rev-vdW-DF2//r2SCAN+rVV10 predicts that the TiN(100) surface carrying 5.6 adsorbed fluorine atoms per nm², with no adsorbates beforehand (0.71 nm² surface cell) has a work function of 5.94 eV and a change in work function from the unmodified surface of 2.75 eV.
r2SCAN-D4/SMD//B3LYP-D4 with no outer waters gives Cu(H2O)4+ + C2H3O2- = Cu(C2H3O2)(H2O) + 3 H2O (in aqueous solution) (ligand, in any protonation state: acetate) (remark: the same calculation in ωB97M-V/SMD missed its lab check; the method's mean absolute error on like measurements is 8.8 log units) a log10 of the binding constant at 25 °C of 8.9.
r2SCAN+rVV10 on rescaled rev-vdW-DF2 geometries predicts that Ge_Al in IrAl(110) (Al/Ir-terminated, site depth 4.4 Å) (remark: the same calculation in rev-vdW-DF2 missed its lab check on pure metals) has a substitution energy (Ge taken from solid Ge, Al returned to solid Al) of 2.24 eV.
r2SCAN+rVV10 predicts that atomic N adsorbed on bare cubic TaN(100), distorted (surface concentration 0.65E14 cm-2) (remark: the thin slab distorts; the surface is metastable, as it has a lower form; a bond of the surface opens) has a deformation energy of the surface of 2.19 eV, an interaction energy of the deformed adsorbate and surface of -7.20 eV, a nonlocal dispersion term of the adsorption energy of -0.02 eV, a zero-point energy change on adsorption of 0.08 eV and a highest harmonic wavenumber of the adsorbate of 981 cm-1.
harmonic transition-state theory on r2SCAN+rVV10//rev-vdW-DF2 gives the reaction NH2* → NH* + H* on Ru(0001) precovered with 5.9 NH per nm² (1.02 nm² cell) (remark: the same calculation in rev-vdW-DF2 missed its lab check on clean surfaces' barriers; the layer rearranges into a lower form than its reference; counts from the reactant's rearranged layer) a log10 of the forward rate constant in s⁻¹ (200 °C) of 4.0, a log10 of the forward rate constant in s⁻¹ (300 °C) of 5.6 and a log10 of the forward rate constant in s⁻¹ (400 °C) of 6.7.
DFT-r2SCAN predicts that a-Ga2O3:O_i (peroxo species when q = 0, r(O–Ga) = 2.07, 2.08 Å and, for the partner atom, r(O′–Ga) = 1.92, 1.96 Å) (remark: a learned potential made the glass; not checked against measurements, and a related check on crystals missed; one site in one model) has a transition level above valence band (0/-2) of 1.10 eV.
B2GP-PLYP-D3(BJ)//ωB97X-D3(BJ) gives the gas-phase ion-pair formation e⁻ + Ta(vinyl)Cl4 → TaCl4⁻ + C2H3⁺ + e⁻ (remark: not checked against measurements; a ground state's spin is unsure) a thermochemical threshold energy at 0 K of 9.70 eV.
PBEsol on HSE06 geometries gives a Li_i center in monoclinic HfO2 (No. 14) (charge 0, spin 1/2, about C1 symmetry, nucleus: Hf with 7 O at 2.03 to 2.25 Å, 3.65 Å from the atom with the most spin) (remark: this charge is never the stable one) a net spin on the atom (in its Voronoi cell) of 0.011 electrons.
DFT-r2SCAN predicts that a H_i-V_C pair in 4H-SiC (4H polytype, charge +3, C1 but nearly Cs symmetry, atom: the defect's H, with 2 Si as neighbours) has an on-site force constant (stiffest axis, with all other atoms held) of 3.23 eV/Å², an on-site force constant (middle axis, with all other atoms held) of 2.08 eV/Å², an on-site force constant (softest axis, with all other atoms held) of 1.29 eV/Å² and a harmonic zero-point energy with H less that with D of 40 meV.
ωB97M(2) with measured sublimation enthalpies gives the reaction Rh(CH2CHCHCH2)Cp(g) + 25/2 H2(g) → Rh(s) + 9 CH4(g) (remark: the same calculation in ωB97M-V missed its lab check) a reaction enthalpy at 298 K of -9.74 eV.
DD-RSH-CAM gives a Mo_Ce center in ceria (CeO2) (remark: this charge state isn't settled) a distance from the Mo atom to its nearest neighbour, O (charge +3) of 1.77 Å and a displacement of the Mo atom from the lattice site (charge +3) of 0.07 Å.
rev-vdW-DF2//r2SCAN+rVV10 predicts that the reaction Mo(C6H6)2 → Mo(C6H6)* + C6H6 on a-Al2O3 slab with 7.2 surface OH per nm² (1.11 nm² supercell) (remark: r2SCAN+rVV10 missed its lab check on barriers; a higher saddle may lie on the way; a lower path may exist; a structure isn't fully relaxed; one patch of a glass that a learned potential made; the slab has a lower form) has a transition-state energy (relative to the separated reactants) of 1.07 eV.
r2SCAN+rVV10 predicts that HBr adsorbed on fluorinated monoclinic ZrO2(-111), with 18.0 F per nm² (coverage 0.75 per nm², intact) (remark: the surface is metastable, as it has a lower form) has a deformation energy of the surface of 0.11 eV, a deformation energy of the adsorbate of 0.00 eV, an interaction energy of the deformed adsorbate and surface of -0.49 eV, a nonlocal dispersion term of the adsorption energy of -0.19 eV, a zero-point energy change on adsorption of 0.05 eV and a highest harmonic wavenumber of the adsorbate of 2599 cm-1.
r2SCAN+rVV10 gives one Ne atom in amorphous SiO2 with one OH group to six Si (modelled as Si36O75H6) (at one cell's lowest site, centred 3.03 Å from the nearest atom of the undisturbed glass, closest contact Ne to O 3.04 Å) (remark: not checked against measurements; the glass is a bond-switching model) a solution energy (from the free gas, negative if bound) of -0.16 eV and a zero-point correction to the solution energy of 0.01 eV.
r2SCAN+rVV10 gives a C atom (in C6H15O3Si; bonded to 2 H, O and C; one of 3 alike) of reacted Si(OEt)4 (split into C6H15O3Si (on Mo and O) and C2H5O (on Mo)) on Mo(110), with half a layer of O in threefold hollows (2×1) (coverage 0.89 per nm²) (remark: other products may be lower) a shortest bond length C-H of 1.09 Å, a longest bond length C-H of 1.10 Å, a bond length C-O of 1.43 Å, a bond length C-C of 1.51 Å and a height above the adsorbate-free surface's top heavy atom of 2.7 Å.
DFT-r2SCAN gives oxygen interstitial (O_i) in amorphous In-Zn oxide with In:Zn = 1:2 (charge -2, as an oxide ion, with O bonded to Zn at 1.93 Å, In at 2.12 Å, In at 2.21 Å) (remark: a learned potential made the glass) a highest harmonic wavenumber of the defect's atoms, with the host held of 542 cm-1 and a Bader charge of that O of -1.28 e.